DFT (PBEsol) run on Cu substituting for Al at the coincidence interface of RuAl(110) with N-terminated TiN(111), one solute atom per 1.64 nm², matched at 13:21 surface cells, rotated by 11.3°, TiN strained by 1.7% and -1.2% (remark: not checked against measurements; an idealized interface, with no sites tried inside the TiN) finished: min E_seg vs. substitutional solute in bulk RuAl (E_seg < 0: segregation favored) = -0.18 eV
r2SCAN meta-GGA run on W on the Al sublattice at the Σ7 (321)[-111] symmetric tilt GB of CsCl-ordered RuAl, one solute per 1.00 nm² of boundary area (remark: not checked against measurements) finished: min E_seg vs. substitutional solute in bulk RuAl (E_seg < 0: segregation favored) = 0.19 eV